| crystal | symmetry | system | functional | density of states within about 0.4 eV of the Fermi energy [states/eV per atom] |
|---|---|---|---|---|
| Nb3S4 | P63/m | neutral niobium monovacancy, 28-atom supercell | r2SCAN | 0.418 |